Computed values

Task: estimate the r2SCAN ΔSCF on r2SCAN+rVV10 geometries result for an O atom (in C2H4O; bonded to C, and to Si of the surface) of reacted MeCHO (turned into C2H5O2 (with OH from the slab, on Si)) on α-cristobalite SiO2(101) with 4.9 single silanols per nm² (coverage 0.61 per nm²) (remark: its lab check passed, but had no case like this; other products may be lower).
Answer: O 1s core-level binding energy (CLBE, from the surface's pre-adsorption vacuum level, aligned to one measured peak) 537.88 eV, binding energy offset of the oxygen 1s photoemission peak from the substrate's own peak -0.10 eV, O 1s initial-state shift vs. the substrate line -0.03 eV and final-state term of ΔE_B(O 1s) relative to the substrate peak -0.07 eV

Task: estimate the r2SCAN ΔSCF on r2SCAN+rVV10 geometries result for a surface O atom (bonded to H and 2 Al, and to Ga of the adsorbate; donating 2 H bonds to O; 0.2 Å above the adsorbate-free surface's top heavy atom) beside intact adsorbed GaCl3 on hydroxylated α-Al2O3(0001), with 15.3 bridging OH per nm² (coverage 0.73 per nm²) (remark: its lab check passed, but had no case like this).
Answer: O 1s core-level binding energy (CLBE, from the surface's pre-adsorption vacuum level, aligned to one measured peak) 536.70 eV, binding energy offset of the oxygen 1s photoemission peak from the substrate's own peak 2.46 eV, O 1s initial-state shift vs. the substrate line 2.27 eV and final-state term of ΔE_B(O 1s) relative to the substrate peak 0.19 eV

Q: What does r2SCAN ΔSCF on r2SCAN+rVV10 geometries give for an O atom (in C2H3O2; bonded to C, and to Hf of the surface; one of 2 alike) of reacted acetic acid (split into C2H3O2 (on Hf) and H (on O)) on OH-terminated m-HfO₂(-111) (terminal OH: 2.3 nm⁻², bridging OH: 2.3 nm⁻²) (θ = 0.76 nm⁻²) (remark: its lab check passed, but had no case like this; other products may be lower)?
A: The O 1s core-level binding energy (CLBE, from the surface's pre-adsorption vacuum level, aligned to one measured peak) is 537.22 eV, the binding energy offset of the oxygen 1s photoemission peak from the substrate's own peak is 2.02 eV, the O 1s initial-state shift vs. the substrate line is 0.92 eV and the final-state term of ΔE_B(O 1s) relative to the substrate peak is 1.10 eV.